Relaxed structures from a DFT study of these cases:
- the reaction Zr(acac)3* + F* + Hacac(g) → Zr(acac)4* + HF(g) at a top Zr atom (originally bonded to 6 F; already out on the surface, 6.4 Å from its lattice site) on fluorinated monoclinic ZrO2(-111), with 18.0 F per nm²
- the reaction Zr(acac)4* → Zr vacancy + Zr(acac)4(g) at a top Zr atom (originally bonded to 6 F; already out on the surface, 6.4 Å from its lattice site) on fluorinated monoclinic ZrO2(-111), with 18.0 F per nm²
- the reaction Zr* + 4 F* → Zr vacancy + ZrF4(g) at a top Zr atom (originally bonded to 6 F; already out on the surface, 6.4 Å from its lattice site) on fluorinated monoclinic ZrO2(-111), with 18.0 F per nm²
- the reaction Zr* + 4 F* + 4 Hacac(g) → Zr vacancy + Zr(acac)4(g) + 4 HF(g) at a top Zr atom (originally bonded to 6 F; already out on the surface, 6.4 Å from its lattice site) on fluorinated monoclinic ZrO2(-111), with 18.0 F per nm²
- the reaction Zr(acac)3* + F* + Sn(acac)2(g) → Zr(acac)4* + SnF(acac)(g) at a top Zr atom (originally bonded to 6 F; already out on the surface, 6.4 Å from its lattice site) on fluorinated monoclinic ZrO2(-111), with 18.0 F per nm²
- the reaction Zr* + 4 F* + 4 Sn(acac)2(g) → Zr vacancy + Zr(acac)4(g) + 4 SnF(acac)(g) at a top Zr atom (originally bonded to 6 F; already out on the surface, 6.4 Å from its lattice site) on fluorinated monoclinic ZrO2(-111), with 18.0 F per nm²
- a top Zr atom (originally bonded to 6 F; already out on the surface, 6.4 Å from its lattice site) carrying 3 acac (the surface has 3 F fewer) on fluorinated monoclinic ZrO2(-111), with 18.0 F per nm²
- a top Zr atom (originally bonded to 6 F; already out on the surface, 6.4 Å from its lattice site) carrying 4 acac (the surface has 4 F fewer) on fluorinated monoclinic ZrO2(-111), with 18.0 F per nm²

They can include metastable forms and reference structures, such as a clean host or a free molecule. Learned potentials proposed many of the starting structures, and made any amorphous part.

A slab (C20F44H28O56Zr36), relaxed in r2SCAN+rVV10 with the first 48 atoms held:
184
Lattice="11.9703 0 0 -4.9808 11.1149 0 0 0 30" pbc="T T F"
F 9.416 1.998 6.005
F 3.769 5.708 6.004
F -1.879 9.416 6
F 6.556 1.361 6.582
F 0.907 5.067 6.582
F 7.224 8.771 6.582
F 2.499 2.951 6.812
F 8.819 6.657 6.812
F 3.168 10.36 6.813
F -0.054 2.424 6.918
F 6.268 6.127 6.92
F 0.618 9.832 6.919
F 1.662 0.015 7.116
F 7.983 3.722 7.116
F 2.332 7.427 7.116
F 10.669 0.321 7.457
F 5.018 4.027 7.457
F -0.633 7.733 7.457
Zr 9.733 2.516 7.792
Zr 4.082 6.221 7.793
Zr -1.568 9.925 7.79
O 4.276 0.652 7.855
O -1.375 4.358 7.854
O 4.945 8.062 7.856
Zr 6.382 0.217 8.083
Zr 0.73 3.923 8.081
Zr 7.05 7.628 8.082
Zr 3.832 2.529 8.253
Zr -1.818 6.235 8.253
Zr 4.502 9.94 8.254
F 8.421 0.907 8.529
F 2.77 4.612 8.528
F -2.88 8.319 8.529
Zr 0.496 0.382 8.725
Zr 6.815 4.087 8.724
Zr 1.165 7.793 8.724
F 1.828 2.098 8.913
F 8.149 5.802 8.914
F 2.499 9.507 8.915
O 5.924 2.207 8.965
O 0.273 5.912 8.964
O 6.593 9.617 8.966
O -0.662 2.122 9.224
O 5.658 5.827 9.225
O 0.008 9.533 9.225
O 8.57 3.279 9.473
O 2.92 6.984 9.473
O -2.73 10.69 9.473
O 3.839 2.956 10.214
O -1.8 6.658 10.189
O 4.526 10.407 10.198
O 6.666 0.228 10.54
O 1.015 3.933 10.537
O 7.319 7.654 10.515
O 0.225 0.308 10.83
O 6.545 4.005 10.838
O 0.903 7.709 10.844
Zr -0.095 5.722 11.126
Zr 6.214 9.442 11.139
Zr 5.541 2.033 11.152
O 4.249 0.458 11.286
Zr -0.26 2.356 11.298
O -1.388 4.152 11.326
Zr 6.022 6.073 11.329
O 4.906 7.873 11.254
Zr 0.391 9.786 11.363
Zr 8.617 3.57 11.548
Zr 2.965 7.251 11.513
Zr -2.685 10.983 11.543
O 4.065 5.434 11.578
O -1.567 9.155 11.588
O 9.754 1.744 11.653
Zr -2.877 7.589 11.732
Zr 8.452 0.154 11.775
Zr 2.818 3.821 11.827
O 8.067 5.632 12.042
O 1.769 1.901 12.101
O 2.466 9.321 12.084
O 7.314 1.965 12.337
O -3.981 9.401 12.343
O 1.67 5.661 12.363
O -1.201 6.613 12.64
O 4.53 2.907 12.74
O 5.147 10.272 12.693
F -0.177 2.675 13.394
O 6.005 6.415 13.415
O 0.488 10.171 13.442
O 3.316 7.409 13.613
O 2.72 0.002 13.658
O 8.775 3.756 13.657
O -3.247 7.44 13.86
O 8.137 0.079 13.989
O 2.436 3.745 13.992
F 0.761 7.608 13.966
Zr 7.731 5.49 14.147
Zr 2.191 9.224 14.182
O 0.204 0.133 14.283
Zr 1.492 1.721 14.314
Zr 7.762 2.18 14.507
F -0.021 5.249 14.455
Zr 2.009 5.77 14.537
O 6.498 3.869 14.567
Zr -1.273 6.978 14.615
F 6.311 8.847 14.633
Zr -3.54 9.48 14.583
Zr 5.263 10.894 14.691
F 5.713 1.395 14.754
Zr 4.542 3.465 14.823
F 9.839 1.749 14.888
O -1.469 8.962 14.915
O 3.999 5.397 15.119
Zr 4.916 7.178 15.102
Zr -0.681 10.807 15.163
F 3.399 1.752 15.342
F 4.035 9.231 15.296
F 9.398 5.629 15.494
F 6.713 6.29 15.808
F 2.418 7.48 15.76
F 1.227 9.946 15.813
F 0.826 2.395 15.979
F -2.824 10.923 15.977
F -0.127 7.025 16.32
F -3.739 8.537 16.271
F 7.748 2.035 16.432
F 1.488 5.17 16.423
F 5.618 10.763 16.599
F 4.899 3.312 16.717
O 4.827 7.451 17.117
O -0.553 10.888 17.199
H 8.13 5.825 17.712
H 7.849 4.06 17.816
H 3.07 1.993 17.929
H 7.313 8.075 18.045
H 0.826 1.492 18.136
H 3.672 9.914 18.084
O -1.391 5.757 18.227
Zr 0.675 6.267 18.17
C 3.834 0.03 18.324
C 9.855 4.701 18.278
C 8.373 4.912 18.251
C 5.317 7.392 18.313
O 1.865 8.088 18.278
H 6.152 9.339 18.276
H 2.15 10.76 18.264
H 9.725 2.574 18.396
C 10.387 3.428 18.422
O 2.818 5.779 18.415
O -0.58 8.214 18.44
H 4.676 1.949 18.592
C 6.425 8.339 18.622
C 3.694 1.478 18.662
C -0.228 3.237 18.7
O 0.633 4.181 18.754
C 2.876 10.136 18.797
C 0.264 1.856 18.999
H 11.411 1.167 19.179
C -1.37 8.782 19.22
C 2.19 8.87 19.204
C -1.603 10.189 19.211
H 8.018 5.024 19.282
C 3.69 5.741 19.313
C 4.866 6.53 19.298
H 3.274 10.69 19.645
H 3.277 1.621 19.656
H -2.954 7.488 19.728
H 6.657 8.355 19.685
H 0.936 1.88 19.857
H -2.163 10.575 20.053
O 0.788 6.538 20.248
H 5.447 6.523 20.212
C -2.119 7.968 20.245
H 4.171 3.988 20.402
H 2.46 4.455 20.503
C 3.48 4.831 20.496
H -1.492 7.17 20.637
C 1.914 8.602 20.568
C 1.255 7.47 21.011
H -2.519 8.583 21.051
H 2.253 9.314 21.306
H 3.715 5.339 21.433
C 1.031 7.24 22.474
H -0.042 7.181 22.67
H 1.455 6.272 22.754
H 1.468 8.023 23.089

A slab (C20F44H28O56Zr36), relaxed in r2SCAN+rVV10 with the first 48 atoms held:
184
Lattice="11.9703 0 0 -4.9808 11.1149 0 0 0 30" pbc="T T F"
F 9.416 1.998 6.005
F 3.769 5.708 6.004
F -1.879 9.416 6
F 6.556 1.361 6.582
F 0.907 5.067 6.582
F 7.224 8.771 6.582
F 2.499 2.951 6.812
F 8.819 6.657 6.812
F 3.168 10.36 6.813
F -0.054 2.424 6.918
F 6.268 6.127 6.92
F 0.618 9.832 6.919
F 1.662 0.015 7.116
F 7.983 3.722 7.116
F 2.332 7.427 7.116
F 10.669 0.321 7.457
F 5.018 4.027 7.457
F -0.633 7.733 7.457
Zr 9.733 2.516 7.792
Zr 4.082 6.221 7.793
Zr -1.568 9.925 7.79
O 4.276 0.652 7.855
O -1.375 4.358 7.854
O 4.945 8.062 7.856
Zr 6.382 0.217 8.083
Zr 0.73 3.923 8.081
Zr 7.05 7.628 8.082
Zr 3.832 2.529 8.253
Zr -1.818 6.235 8.253
Zr 4.502 9.94 8.254
F 8.421 0.907 8.529
F 2.77 4.612 8.528
F -2.88 8.319 8.529
Zr 0.496 0.382 8.725
Zr 6.815 4.087 8.724
Zr 1.165 7.793 8.724
F 1.828 2.098 8.913
F 8.149 5.802 8.914
F 2.499 9.507 8.915
O 5.924 2.207 8.965
O 0.273 5.912 8.964
O 6.593 9.617 8.966
O -0.662 2.122 9.224
O 5.658 5.827 9.225
O 0.008 9.533 9.225
O 8.57 3.279 9.473
O 2.92 6.984 9.473
O -2.73 10.69 9.473
O 3.839 2.957 10.214
O -1.8 6.658 10.189
O 4.526 10.407 10.198
O 6.666 0.228 10.541
O 1.015 3.933 10.538
O 7.319 7.654 10.515
O 0.225 0.308 10.83
O 6.545 4.006 10.838
O 0.903 7.709 10.844
Zr -0.096 5.722 11.127
Zr 6.214 9.442 11.139
Zr 5.541 2.033 11.152
O 4.249 0.459 11.285
Zr -0.26 2.356 11.299
O -1.388 4.151 11.325
Zr 6.022 6.073 11.329
O 4.905 7.872 11.253
Zr 0.391 9.786 11.363
Zr 8.617 3.57 11.548
Zr 2.964 7.251 11.513
Zr -2.685 10.984 11.542
O 4.065 5.433 11.578
O -1.567 9.155 11.588
O 9.755 1.744 11.654
Zr -2.877 7.589 11.731
Zr 8.452 0.154 11.775
Zr 2.817 3.821 11.827
O 8.067 5.633 12.042
O 1.77 1.901 12.101
O 2.466 9.321 12.084
O 7.315 1.966 12.336
O -3.981 9.401 12.343
O 1.669 5.661 12.363
O -1.201 6.613 12.64
O 4.53 2.907 12.74
O 5.147 10.271 12.693
F -0.176 2.677 13.394
O 6.005 6.417 13.415
O 0.488 10.173 13.441
O 3.316 7.409 13.613
O 2.721 0.001 13.657
O 8.776 3.757 13.657
O -3.246 7.441 13.86
O 8.138 0.08 13.989
O 2.436 3.745 13.992
F 0.76 7.609 13.964
Zr 7.732 5.491 14.147
Zr 2.191 9.224 14.183
O 0.203 0.134 14.28
Zr 1.492 1.72 14.316
Zr 7.763 2.181 14.507
F -0.021 5.251 14.455
Zr 2.009 5.771 14.537
O 6.498 3.871 14.565
Zr -1.273 6.979 14.615
F 6.312 8.848 14.636
Zr -3.54 9.481 14.583
Zr 5.263 10.894 14.69
F 5.715 1.397 14.754
Zr 4.542 3.467 14.822
F 9.839 1.75 14.887
O -1.47 8.964 14.915
O 3.999 5.398 15.119
Zr 4.917 7.178 15.102
Zr -0.68 10.808 15.161
F 3.401 1.753 15.339
F 4.035 9.231 15.295
F 9.398 5.63 15.494
F 6.713 6.291 15.808
F 2.415 7.482 15.758
F 1.227 9.948 15.812
F 0.827 2.395 15.98
F -2.829 10.929 15.973
F -0.127 7.027 16.32
F -3.735 8.537 16.271
F 7.749 2.041 16.432
F 1.488 5.172 16.424
F 5.618 10.765 16.598
F 4.901 3.311 16.715
O 4.824 7.45 17.117
O -0.556 10.889 17.197
H 8.128 5.841 17.713
H 7.84 4.077 17.824
H 3.047 1.987 17.913
H 7.3 8.097 18.03
H 0.809 1.493 18.142
H 3.663 9.917 18.072
O -1.394 5.766 18.228
Zr 0.675 6.27 18.171
C 3.824 0.031 18.319
C 9.848 4.712 18.281
C 8.368 4.929 18.255
C 5.312 7.395 18.314
O 1.868 8.088 18.278
H 6.131 9.347 18.293
H 2.146 10.768 18.275
H 9.712 2.586 18.402
C 10.377 3.438 18.425
O 2.816 5.776 18.418
O -0.577 8.219 18.439
H 4.651 1.957 18.583
C 6.418 8.346 18.622
C 3.672 1.479 18.651
C -0.239 3.242 18.703
O 0.626 4.183 18.754
C 2.875 10.138 18.795
C 0.247 1.86 19.003
H 11.392 1.174 19.183
C -1.369 8.784 19.218
C 2.188 8.874 19.203
C -1.608 10.191 19.207
H 8.014 5.047 19.285
C 3.688 5.743 19.317
C 4.861 6.535 19.301
H 3.25 1.623 19.642
H 3.285 10.686 19.642
H -2.968 7.513 19.735
H 6.662 8.351 19.682
H 0.919 1.883 19.861
H -2.173 10.575 20.047
O 0.786 6.542 20.249
H 5.441 6.532 20.215
C -2.116 7.971 20.245
H 4.115 3.952 20.356
H 2.443 4.507 20.544
C 3.48 4.831 20.497
H -1.498 7.157 20.618
C 1.905 8.61 20.566
C 1.247 7.477 21.011
H -2.492 8.583 21.063
H 2.24 9.325 21.303
H 3.785 5.306 21.43
C 1.02 7.251 22.474
H -0.053 7.172 22.664
H 1.462 6.293 22.76
H 1.439 8.045 23.087

A slab (C20F44H28O56Zr36), relaxed in r2SCAN+rVV10 with the first 48 atoms held:
184
Lattice="11.9703 0 0 -4.9808 11.1149 0 0 0 30" pbc="T T F"
F 9.416 1.998 6.005
F 3.769 5.708 6.004
F -1.879 9.416 6
F 6.556 1.361 6.582
F 0.907 5.067 6.582
F 7.224 8.771 6.582
F 2.499 2.951 6.812
F 8.819 6.657 6.812
F 3.168 10.36 6.813
F -0.054 2.424 6.918
F 6.268 6.127 6.92
F 0.618 9.832 6.919
F 1.662 0.015 7.116
F 7.983 3.722 7.116
F 2.332 7.427 7.116
F 10.669 0.321 7.457
F 5.018 4.027 7.457
F -0.633 7.733 7.457
Zr 9.733 2.516 7.792
Zr 4.082 6.221 7.793
Zr -1.568 9.925 7.79
O 4.276 0.652 7.855
O -1.375 4.358 7.854
O 4.945 8.062 7.856
Zr 6.382 0.217 8.083
Zr 0.73 3.923 8.081
Zr 7.05 7.628 8.082
Zr 3.832 2.529 8.253
Zr -1.818 6.235 8.253
Zr 4.502 9.94 8.254
F 8.421 0.907 8.529
F 2.77 4.612 8.528
F -2.88 8.319 8.529
Zr 0.496 0.382 8.725
Zr 6.815 4.087 8.724
Zr 1.165 7.793 8.724
F 1.828 2.098 8.913
F 8.149 5.802 8.914
F 2.499 9.507 8.915
O 5.924 2.207 8.965
O 0.273 5.912 8.964
O 6.593 9.617 8.966
O -0.662 2.122 9.224
O 5.658 5.827 9.225
O 0.008 9.533 9.225
O 8.57 3.279 9.473
O 2.92 6.984 9.473
O -2.73 10.69 9.473
O 3.835 2.952 10.216
O -1.791 6.682 10.195
O 4.528 10.406 10.195
O 6.658 0.224 10.543
O 1.021 3.938 10.544
O 7.331 7.649 10.522
O 0.232 0.314 10.82
O 6.549 4.009 10.841
O 0.902 7.71 10.846
Zr 6.206 9.432 11.131
Zr 5.534 2.043 11.158
Zr -0.093 5.73 11.159
O 4.248 0.459 11.336
Zr -0.262 2.364 11.279
O -1.396 4.156 11.279
Zr 6.036 6.078 11.331
O 4.908 7.864 11.25
Zr 0.412 9.773 11.348
Zr 8.623 3.573 11.544
Zr 2.962 7.235 11.526
Zr -2.681 10.987 11.515
O 4.077 5.431 11.57
O -1.563 9.167 11.616
O 9.762 1.742 11.658
Zr 8.461 0.145 11.779
Zr 2.818 3.852 11.839
Zr -2.847 7.564 11.751
O 8.084 5.637 12.044
O 1.774 1.901 12.096
O 2.493 9.303 12.076
O 7.315 1.962 12.323
O -3.972 9.409 12.306
O 1.67 5.666 12.381
O 4.521 2.918 12.746
O -1.196 6.587 12.682
O 5.164 10.251 12.694
F -0.18 2.806 13.345
O 6.033 6.432 13.412
O 0.522 10.116 13.408
O 8.772 3.755 13.645
O 3.321 7.388 13.627
O 2.651 0.001 13.766
O -3.266 7.456 13.925
O 8.146 0.073 13.965
O 2.447 3.772 14.013
F 0.769 7.601 14.047
O 0.202 0.201 14.229
Zr 7.743 5.479 14.152
Zr 2.237 9.198 14.189
Zr 1.448 1.825 14.268
Zr 7.746 2.175 14.478
Zr -3.527 9.499 14.456
F 5.677 1.396 14.619
O 6.492 3.875 14.59
F 0.038 5.255 14.588
Zr 2.033 5.799 14.669
Zr -1.249 6.974 14.734
F 6.405 8.865 14.744
Zr 5.287 10.933 14.696
F 9.835 1.784 14.822
Zr 4.527 3.442 14.852
O -1.532 9.001 14.927
Zr -0.607 10.819 15.04
O 4.063 5.392 15.145
Zr 4.963 7.181 15.114
F 4.1 9.234 15.229
F 3.304 1.696 15.344
F 9.377 5.604 15.519
F 6.806 6.357 15.808
F 2.465 7.571 15.787
F 1.239 9.987 15.79
F 0.724 2.423 15.918
F -3.635 9.957 16.328
F 7.657 1.844 16.361
F -0.341 7.076 16.423
F 1.768 5.19 16.551
F 5.491 10.863 16.608
F 4.94 3.036 16.676
H 9.909 3.336 16.802
F -0.856 10.884 16.931
O 4.966 7.536 17.084
H 3.252 9.609 17.745
H 9.713 1.849 17.769
C 10.009 2.894 17.793
H 7.123 8.962 17.865
O -0.08 4.256 18.07
C -0.556 3.091 18.248
O 3.803 5.169 18.174
C 5.665 7.421 18.184
H 1.586 9.838 18.243
H -2.662 6.993 18.277
H 9.339 3.448 18.458
O 2.282 7.289 18.491
C 6.383 8.655 18.608
C 2.589 9.616 18.613
H 3.105 0.739 18.741
H 5.659 9.472 18.661
C 0.166 2.029 18.808
C 4.86 5.14 18.843
H -1.703 8.365 18.831
H -0.31 1.06 18.853
Zr 1.638 5.25 18.882
C 5.737 6.265 18.922
H 5.244 3.075 18.977
O 2.207 3.2 18.984
C 1.528 2.117 19.08
O 0.02 6.612 19.222
C -2.182 7.442 19.154
C 2.585 8.257 19.241
H 2.904 10.396 19.305
H 1.682 0.011 19.515
C 2.307 0.902 19.468
H 6.861 8.525 19.577
C 5.192 3.927 19.657
H 6.462 6.256 19.726
C -1.162 6.473 19.669
H -2.958 7.644 19.891
H 6.134 4.033 20.193
H 2.78 1.075 20.438
H 4.376 3.728 20.354
C -1.522 5.484 20.585
C 2.942 8.108 20.595
O 0.601 4.459 20.664
O 2.755 5.756 20.651
H 9.442 5.475 20.98
C -0.59 4.562 21.08
C 3.074 6.864 21.201
H 3.223 8.989 21.154
H -0.911 2.59 21.779
C -0.979 3.608 22.171
H 9.985 3.787 22.546
H 4.549 6.122 22.533
C 3.653 6.745 22.579
H -0.261 3.685 22.988
H 3.905 7.711 23.011
H 2.941 6.227 23.224
